Calculated properties

At the OFR2 level, RuKOCl4 in C2/m shows a net moment of 0.14 μB/atom.

According to optB88-vdW, MgCr5Te8 in F-43m has a net moment of 1.14 μB/atom.

According to HSE06, a (10-10) surface slab of MnTiBa2Se6 (about 12 Å thick) (remark: not the ground state) has a net moment of 0.30 μB/atom.

At the HISS level, a (001)-oriented Gd2Te3 surface in Pnma (11.6 Å film) shows a net moment of 2.80 μB/atom.

At the PBEsol level, the (11-20) surface of CoAgCu5 in R3m (3.9 Å film) shows a net moment of 0.25 μB/atom.

At the AM05 level, a (11-20)-oriented CuPt2Co surface in R3m (8.0 Å film) shows a net moment of 0.60 μB/atom.

At the r2SCAN level, a (100)-oriented Pt2CoFe surface in I4/mmm (5.7 Å film) shows a net moment of 1.57 μB/atom.

At the HISS level, a (110)-oriented GaRh2Mn surface in Fm-3m (8.4 Å film) shows a net moment of 1.28 μB/atom.

At the PBEsol+SOC level, Fe4ZrSiGe in Cmmm shows a net moment of 0.48 μB/atom.

According to HSE06, a (10-10)-oriented NiRh2 surface in P-3m1 (4.6 Å film) has a net moment of 1.14 μB/atom.

At the PBEsol level, a (100)-oriented PdCo2Si2 surface in P4/mbm (6.6 Å film) shows a net moment of 0.14 μB/atom.

At the r2SCAN level, Ni2CuAg5Al2 in Pm shows a net moment of 0.09 μB/atom.

According to PBEsol+SOC, a two-dimensional crystal of MnC2O6 in R-3 (1 layer) has a net moment of 0.33 μB/atom.

According to PBEsol, a (100)-oriented trirutile NiSb2O6 surface (7.0 Å film) has a net moment of 0.22 μB/atom.

According to r2SCAN, the (100) surface of Co3Al2B2 in Cmmm (4.4 Å film) has a net moment of 0.55 μB/atom.

According to SCAN+rVV10, a (0001)-oriented FeNi3 surface in P63/mmc (4.0 Å film) (remark: doubtful) has a net moment of 1.38 μB/atom.

At the r2SCAN level, a (110)-oriented GaMnB surface in Cmmm (8.3 Å film) shows a net moment of 0.69 μB/atom.

At the HSE06 level, NiCuO2 in C2/m shows a net moment of 0.25 μB/atom.

According to r²SCAN+rVV10, AgCoTi4 in P4/mmm has a net moment of 0.09 μB/atom.

At the r2SCAN level, a (010)-oriented TiMn2S4 surface in C2/m (4.9 Å film) shows a net moment of 1.43 μB/atom.

At the PBEsol level, Pd2Pt3Fe5 in P4/mmm shows a net moment of 1.61 μB/atom.

At the HSE06 level, PrGeSi in Imma (remark: doubtful: the cells may differ in a second way, such as a distortion that only some of them made, so their differences needn't come from the stated change) shows a net moment of 0.67 μB/atom.

At the HSE12 level, a (100)-oriented Eu2CN2Cl2 surface in C2/m (9.4 Å film) shows a net moment of 2.00 μB/atom.

At the r2SCAN level, the (100) surface of EuHfS3 in Pnma (14.1 Å film) shows a net moment of 1.40 μB/atom.

According to HISS, the (001) surface of Sc5TiIn6 in Immm (13.3 Å film) has a net moment of 0.25 μB/atom.

At the r2SCAN level, a (100)-oriented AmOCl surface in P4/nmm (3.9 Å film) shows a net moment of 2.00 μB/atom.

At the AM05 level, a (10-11)-oriented Fe2Sb3 surface in R-3c (10.4 Å film) shows a net moment of 0.45 μB/atom.

At the HSE06 level, CrErO4 in I41/a shows a net moment of 0.67 μB/atom.

At the BLYP level, a (110)-oriented Au2MnMg surface in P4/mmm (4.5 Å film) shows a net moment of 1.09 μB/atom.

At the HSE06 level, a (100)-oriented NiCuSrF6 surface in C2 (5.4 Å film) (remark: doubtful: two programs disagree under PBEsol) shows a net moment of 0.33 μB/atom.

At the PBEsol level, a (100)-oriented Ni5Pt4 surface in I4/mmm (3.9 Å film) (remark: doubtful) shows a net moment of 0.63 μB/atom.

At the HISS level, a (10-10)-oriented FeMnAs surface in P-62m (21.4 Å film) shows a net moment of 2.12 μB/atom.